Calculated properties

GGA-PBEsol run on HfTa2VC3 in R3m finished: average volume per atom = 11.9 A^3/atom
GGA-PBEsol run on BiPtBaO6 in P312 finished: average volume per atom = 16.3 A^3/atom
GGA-PBEsol run on Ni2Ir3 in R-3m finished: average volume per atom = 12.8 A^3/atom
GGA-PBEsol run on Zr2Ca2N5 in P4/mmm finished: average volume per atom = 15.0 A^3/atom